Computed values

We ran rSCAN on PdTeSe (P3m1) and found that its DOS near EF (about ±0.4 eV) is 0.385 states/eV per atom.

When a (100)-oriented Hf4PtCd surface (C2/m) (17.3 Å film) is calculated with r2SCAN meta-GGA, the calculated band gap Eg is 0.00 eV.

When a (010)-oriented Ge2SiC3 surface (Cm) (9.6 Å film) is calculated with HSE06 hybrid DFT, the E_vac − E_VBM is 4.94 eV.

We ran DFT (PBE) on a (11-20)-oriented CdZnSe2 surface (P3m1) (4.1 Å film) and found that its E_vac − E_VBM is 5.94 eV.

We ran DFT (PBEsol) on the neutral O interstitial in PtTe (R-3m) (28-atom cell, Pt-rich) (remark: doubtful: it includes the strain energy of another functional's geometry) and found that its defect formation energy is -0.16 eV.

We ran DFT (PBEsol) on a Cl atom occupying an O lattice site (next to 2 P) in zirconium(IV) pyrophosphate (Pa-3) (1 in 28) and found that its total spin magnetic moment of the cell is 1 Bohr magnetons and its largest atomic spin magnetic moment is 0.531 Bohr magnetons.

We ran WC on the (110) surface of Zr2OsCu (P4/mmm) (9.2 Å film) and found that its electron work function is 4.01 eV.

When a N atom occupying an O lattice site (site 1 of 4) in ScAlTa2O8 (Imm2) (1 in 24) is calculated with DFT (PBE), the total spin magnetic moment of the cell is 1 Bohr magnetons and the largest atomic spin magnetic moment is 0.443 Bohr magnetons.

When CsCaBrCl2 (P4/mmm) is calculated with r2SCAN meta-GGA (remark: doubtful: it includes the strain energy of another functional's geometry), the mixing energy relative to CsCaBr3 and CsCaCl3 in the Pm-3m structure is 3.439 meV atom⁻¹.

We ran MACE-MPA-0 (machine-learned potential) on TaNb3P4 (C2) and found that its E_form is -0.95 eV per atom.

When Al3BSb4 (P-43m) is calculated with MACE-MPA-0 (machine-learned potential), the E_form is 0.05 eV per atom.

When a (001)-oriented potassium hydride surface (Fm-3m) (5.6 Å film) is calculated with HSE06 hybrid DFT (remark: doubtful: the cell, or its vacuum, may be too small for this result), the calculated band gap Eg is 3.77 eV.